Simulation summary

[transition-state theory on optB88-vdW//r2SCAN+rVV10] m-ZrO2(-111) hydroxylated with 4.5 bridging OH nm⁻², H2O adsorbed on a full inhibitor layer of ethanol (bound by EtOH + OH* → C2H5O* + H2O; 4.5 per nm²), 1.33 nm² surface unit cell, gas-phase pressure of 10 Pa (remark: r2SCAN+rVV10 missed its lab check on layers' densities and losses): lg θ_eq for molecular adsorption at 250 °C, with no reactions considered = -1.9